fluorite TiO2, (311) surface plane by DFT (r2SCAN) (remark: perhaps lowered by a distortion) -> surface energy 0.71 J/m² [experiment: TiO2 (rutile, P42/mnm): mean surface energy = 2.2 J/m² (anhydrous surface)]
LaBi3Ge3Se9S3 in R3c, #161, temperature: 300 by DFT (r2SCAN) -> four-phonon contribution to the total scattering rate of heat-carrying phonons at 300 K (BTE, r2SCAN) 18.9 %, phonon mean free path at 50% cumulative lattice thermal conductivity at 300 K (BTE, r2SCAN) 10.9 nm